Computed values

| compound | space group | case | method | remark | result |
|---|---|---|---|---|---|
| α-quartz silicon dioxide | P3221 | substitutional iron impurity at the silicon site (FeSi), charge +1, spin 3/2, about C2 symmetry, nucleus: O with 2 Si at 1.60 to 1.63 Å, 3.5 Å from the atom with the most spin, mean of 2 alike | PBEsol on HSE06 geometries | - | ¹⁷O isotropic hyperfine coupling constant -1.47 MHz; ¹⁷O anisotropic hfi parameter (A∥ − a)/2 -0.47 MHz; ¹⁷O NQCC -5.14 MHz; local spin population from Voronoi analysis 0.006 electrons |
| monoclinic hafnia | P21/c | substitutional cobalt impurity at the hafnium site (CoHf), charge 0, spin 5/2, about C1 symmetry, nucleus: O with 1 Co at 2.11 Å and 3 Hf at 2.14 to 2.26 Å, 2.11 Å from the atom with the most spin | PBEsol on HSE06 geometries | a lower, rearranged state exists | ¹⁷O isotropic hyperfine coupling constant -8.48 MHz; ¹⁷O anisotropic hfi parameter (A∥ − a)/2 -3.87 MHz; ¹⁷O NQCC -1.91 MHz; local spin population from Voronoi analysis 0.146 electrons |
| alpha-aluminum oxide | - | substitutional gallium impurity at the aluminum site (GaAl), charge +1, spin 1/2, about C1 symmetry, nucleus: O with 4 Al at 1.89 to 2.08 Å, 2.4 Å from the atom with the most spin | HSE06 | - | ¹⁷O isotropic hyperfine coupling constant -35.1 MHz; ¹⁷O anisotropic hfi parameter (A∥ − a)/2 -49.5 MHz; ¹⁷O NQCC -3.59 MHz; EFG asymmetry parameter η 0.37; local spin population from Voronoi analysis 0.295 electrons; PAW-sphere s spin population of the atom 0.007 electrons |